[PBEsol] Si: silicon with 1 B and 1 Sn added, and 3 Si removed, in charge state −1, structure 1aaaba: energy from the start = -0.23 eV